Calculations on ZnPtTaO6 (space group P42nm) with r2SCAN yield a magnetic moment on the platinum atom of 0.28 μ_B.